Computed values

Q: What does rev-vdW-DF2 give for SiCl4* on Si-terminated IrSi(011) (b < a < c) at a preadsorbed P coverage of 10.2 nm⁻² (surface cell area 1.57 nm²)?
A: The net QTAIM charge on the adsorbate is -0.03 e, the ΔΦ (after minus before adsorption) is -0.09 eV and the highest harmonic vibrational frequency of the adsorbate is 591 cm⁻¹.

Task: estimate the harmonic transition-state theory on optB88-vdW//rev-vdW-DF2 result for F elimination from adsorbed SiF4 to adsorbed SiF3 on Si-terminated ZrSi2(021) (lattice axes c < a < b) (remark: the same calculation in rev-vdW-DF2 missed its lab check on barriers; DFT didn't follow the whole path).
Answer: log10(k_f/s⁻¹) at 200 °C 9.1, log10(k_f/s⁻¹) at 300 °C 9.5, log10(k_f/s⁻¹) at 400 °C 9.8, log10 of the site-normalized backward rate constant in s⁻¹ at unit coverages, 300 °C 3.1 and common logarithm of the reaction probability per molecule striking the surface from the gas at 300 °C -3.2

Q: What does RPBE//rev-vdW-DF2 give for Al(CH3)2I* → Al(CH3)2* + I* over the clean Al-terminated D023-ZrAl3(110) surface (remark: this method puts whole depositions too far uphill)?
A: The reaction energy with each species adsorbed separately is -0.34 eV.

Q: What does HSE06 ΔSCF on r2SCAN geometries give for the C(O)–Li(i) complex in baddeleyite-type HfO2 (charge -1, on the O site with 4 Hf at 2.14 to 2.25 Å, atom: C with 1 Li at 2.13 Å, 4 Hf at 2.13 to 2.18 Å and 3 O at 2.67 to 2.73 Å, part of the defect) (remark: such values missed their lab check)?
A: The C 1s core-level binding energy shift relative to interstitial C in charge state +4 is -12.11 eV.

Q: What does rev-vdW-DF2//r2SCAN+rVV10 give for the etch reaction Ni(s) + 3 PF3(g) → Ni(PF3)3(g) of crystalline Ni in Fm-3m (remark: only r2SCAN+rVV10 has a lab check's verdict)?
A: The overall energy of reaction per atom etched is -0.42 eV.

Q: What does ωB97X-D3(BJ) give for the bimolecular gas-phase abstraction step F + SiH(CH3)3 → Si(CH3)3 + HF?
A: The ΔS of reaction at 1 bar and 298 K is 20.9 J/(mol K) and the ΔZPVE from reactants to products is 0.1 kJ/mol.

Q: What does r2SCAN give for the F(O)–Ti(Hf) complex in HfO4Si in I4_1/amd (charge-state-specific ground-state geometry) (remark: not checked against measurements)?
A: The relaxation volume at charge +1, Fermi level at the top of the valence band is -5.3 Å3, the relaxation volume for q = +1, E_F at the CBM is -1.3 Å3, the gradient of formation energy against tensile biaxial strain, (001) plane, charge +1, p-type limit (E_F at VBM) is 140 meV/%, the lowest slope of formation energy vs. tensile strain among defect orientations, uniaxial stress along [100], charge +1, Fermi level at the valence band maximum is 37 meV/% and the maximum strain derivative of the defect formation energy over orientations, uniaxial tension along [100], charge state +1, Fermi level at the VBM is 97 meV/%.

Task: estimate the r2SCAN result for Mn on N's site in TiTaN2 in I41/amd (an ordered alloy).
Answer: q_Bader(Mn) -0.28 e, magnetic moment on the Mn atom 0 μB, relaxation volume 10.7 Å3, shortest Mn-N interatomic distance 2.07 angstrom, shortest Mn-Ti interatomic distance 2.12 angstrom and shortest Mn-Ta interatomic distance 2.26 angstrom

Q: What does r2SCAN+rVV10 give for the band of the Ge-H stretch of GeH bonded to three Ge (4 modes per cell) at the reacting site after the step Ge-H* + Hf(NMe2)4 → Ge-Hf(NMe2)3* + HNMe2 on Ge(111), with one H on each top Ge atom (1.2 nm² cell) (remark: the product may have lower forms)?
A: The mean bond length ⟨r⟩ of the stretching bonds is 1.549 angstrom and the Cartesian interatomic force constant along the bond is 14.3 eV/Å².

Q: What does optB88-vdW//rev-vdW-DF2 give for CoCp(CO)2 adsorbed on Si-terminated CoSi2(111) precovered with 6.1 I per nm² (surface cell area 1.49 nm²) (remark: the same calculation in rev-vdW-DF2 missed its lab check on clean surfaces; the search may have missed a lower arrangement of the layer; it binds differently on the clean surface)?
A: The ΔΔE_ads vs. clean surface (positive = weaker binding) is 0.65 eV.

Task: estimate the r2SCAN result for a Zn atom (bonded to 4 O; 2.84 Å from the defect) at interstitial H (charge +1; as a hydroxyl; nearest metals Zn at 2.3 Å, Zn at 2.4 Å, Zn at 2.5 Å, Ga at 2.8 Å and Zn at 2.8 Å) in amorphous In-Ga-Zn-O (In:Ga:Zn = 1:3:6) (remark: such values missed their lab check; a learned potential made the glass).
Answer: ⁶⁷Zn C_Q -16.9 MHz and quadrupole asymmetry parameter η 0.12

Q: What does r2SCAN give for Pmc2₁ MgZnO2 with an Si-for-Zn substitution level of 3.12% (6.6×10²⁰ cm⁻³) (atomically ordered alloy, neutral dopants on a regular lattice, r2SCAN cell of the dopant-free crystal, SOC off) (remark: not checked against measurements)?
A: The E_V(doped) − E_V(undoped) with the host cores aligned is 0.013 eV, the spectral weight retained by the valence band edge is 89 %, the Si character at the top of the valence band is 0.0 %, the doping-induced conduction band edge shift (aligned at the host cores) is -0.088 eV, the Bloch spectral weight of the CB edge is 98 % and the Si-projected weight of the conduction-band edge is 0.7 %.

Q: What does r2SCAN-D4//ωB97X-D3(BJ) give for the gas-phase dissociative ionization e⁻ + CoEt(CO)4 → CoEt(CO)3⁺ + CO + 2 e⁻ (remark: not checked against measurements; the double hybrid and the other functionals disagree)?
A: The thermodynamic threshold (T = 0 K) is 8.70 eV.

Q: What does r2SCAN+rVV10 give for NH2 adsorbed on AlN(10-10), with one NH2 on each top Al and one H on each top N (coverage 1.08 per nm², intact)?
A: The net atoms-in-molecules (Bader) charge on the adsorbate is -0.10 e, the VL shift upon adsorption is -0.11 eV and the magnitude of the net Hirshfeld spin moment on the adsorbate is 0.83 μB.

Q: What does PBE0-D3(BJ)/SMD//B3LYP-D4 with no outer waters give for the complex formation step Cd(H2O)7²⁺ + Br⁻ ⇄ CdBr(H2O)5⁺ + 2 H2O in aqueous medium (remark: the same calculation in ωB97M-V/SMD missed its lab check; the method's mean absolute error on like measurements is 10.0 log units)?
A: The decadic logarithm of the complexation constant at 25 °C is 12.0.

Q: What does HSE06 give for an O vacancy near the interface of SiO2 on Si(001) (3.1 Å into the amorphous SiO2 from interface 2, at a site bonded to 2 Si) (remark: one site in one model; one charge is only metastable; the carrier is trapped on other atoms nearby; its rebonding leaves an atom further out short of a bond; the defect moves or rebonds away from this site; this method missed its lab check)?
A: The energy of the +1/0 charge transition level above the valence-band maximum of silicon is -1.23 eV, the thermodynamic transition level (+1/0), energy below the conduction band minimum of Si is 2.36 eV, the thermodynamic charge-state transition energy (+1/0) measured from the valence band top of amorphous SiO2 is 2.57 eV and the E_C − E_t (+1/0, a-SiO2) is 4.90 eV.

Task: estimate the PBE0-D3(BJ)/SMD//B3LYP-D4 result for the aqueous cleavage of the Si-H bond of Si-H at a corner of a ten-atom cage cut from silicon and capped with H, as on a (111) face (a cluster model of silicon) by HF with H3O⁺ (1 M pre-complexed etchant, +3 explicit H2O, direct reaction, no adduct formed) (remark: this method missed its lab check).
Answer: Gibbs free energy barrier at 25 °C (largest rise from the reactants or any preceding minimum) 136.9 kJ/mol and log10 of the per-bond transition state theory rate in s⁻¹ at 25 °C with 1 M preformed etchant complex -11.2

Task: estimate the RPBE result for diffusion of the interstitial F in bulk NiSi2 (remark: the same calculation in r2SCAN missed its lab check).
Answer: E_m 0.91 eV

Task: estimate the PBE0-D3(BJ)/SMD//B3LYP-D4 result for H3PO4-assisted hydrolysis of the Si-O bond in the SiH(CH3)2-OSiH3 cluster model of a silylated oxide or low-k film, in aqueous solution (plus 3 explicit H2O, etchant conc. 1 M, proceeding associatively) (remark: this method missed its lab check).
Answer: free energy of the pre-reaction complex with respect to the isolated reactants at 25 °C 19.3 kJ/mol, Gibbs energy change at 25 °C on going from the separated reactants to transition state 1 (Si-O formation accompanied by 2 H transfers) 93.8 kJ/mol, ΔG of the adduct intermediate with respect to the separate reactants at 25 °C 92.5 kJ/mol and Gibbs energy ΔG of the post-reactive complex relative to the reactants at infinite separation (25 °C) 28.7 kJ/mol

Task: estimate the optB88-vdW//rev-vdW-DF2 result for Ru(dmbd)(CO)3 adsorbed on Ru(0001) precovered with 7.5 CO per nm² (1.59 nm² cell, dmbd: 2,3-dimethylbutadiene) (remark: the same calculation in rev-vdW-DF2 missed its lab check on clean surfaces; a ligand is bound by another atom than usual; an adsorbed state may be short-lived).
Answer: ΔΔE_ads vs. clean surface (positive = weaker binding) 0.53 eV

Task: estimate the r2SCAN result for W on Ni sites at the coincidence-matched interface of N-terminated wurtzite AlN(000-1) with NiAl(110) (lowest-energy site, one solute atom per 0.93 nm², 8:11 surface unit cell match, twist angle 12.4°, AlN strain 3.7% and -2.7%) (remark: an idealized interface, with no sites tried inside the AlN).
Answer: nearest Ni neighbor distance of the W solute 2.40 angstrom, nearest Al neighbor distance of the W solute 2.62 angstrom, net Bader charge of the W solute 0.05 e and atomic volume of the W solute (Voronoi) 12.3 Å3

Task: estimate the r2SCAN+rVV10 result for MoS2 in P63/mmc (2H polytype, in tension along [0001], other stresses relaxed).
Answer: true tensile stress at 1% strain 0.46 GPa, true tensile stress at 2.5% strain 0.95 GPa, true tensile stress at 5% strain 1.50 GPa, true tensile stress at 7.5% strain 1.72 GPa, true tensile stress at 8.8% strain 1.80 GPa and true tensile stress at 10% strain 1.79 GPa

Task: estimate the HSE06-D3(BJ)//r2SCAN+rVV10 with a ωB97M-V cluster correction result for the etch step (*N)2(*NH)SiF + Cl(g) → (*N)2SiClF + *NH• (Cl• breaking the Si-N back bond (to *NH), from the Si side) on (0001) surface of β-Si3N4 covered with 6.0 F/nm² and 6.0 NH/nm² (1.50 nm² surface cell) (remark: r2SCAN+rVV10 missed its lab check on barriers; a higher saddle may lie on the way; a lower path may exist; any barrier to the etchant's arrival is left out; semilocal DFT tends to lower or remove radicals' barriers; the gas has taken charge in one state, which semilocal DFT tends to put too low; the saddle covers only a later part of the step; the saddle may be that of another motion).
Answer: activation barrier relative to the adsorbed state 4.34 eV and overall energy barrier (largest energy rise from any state to any later state) 4.35 eV

Task: estimate the r2SCAN result for an O atom (bonded to 3 In and 1 Zn at 1.99 to 2.22 Å) in amorphous indium-zinc oxide (1:1 In:Zn) (non-defective cell, melt-quench realization 7) (remark: such values missed their lab check; a learned potential made the glass).
Answer: ¹⁷O C_Q -2.07 MHz and quadrupole asymmetry parameter η 0.12